Calculated properties

- Mg6GeO8 (space group Fm-3m, no. 225), T = 600 K: DFT-r2SCAN frequency below which heat is carried (50%) 110 cm-1, frequency below which heat is carried (90%) 383 cm-1
- AuRhS2 (space group R-3m, no. 166), T = 600 K: DFT-r2SCAN frequency below which heat is carried (50%) 80 cm-1, frequency below which heat is carried (90%) 177 cm-1
- MnHfSe4 (space group P2/m, no. 10), T = 300 K: r²SCAN+rVV10 frequency below which heat is carried (50%) 39 cm-1, frequency below which heat is carried (90%) 94 cm-1
- Mg2SiSe4 (space group Pnma), at 600 K: DFT-r2SCAN frequency below which heat is carried (50%) 46 cm-1, frequency below which heat is carried (90%) 108 cm-1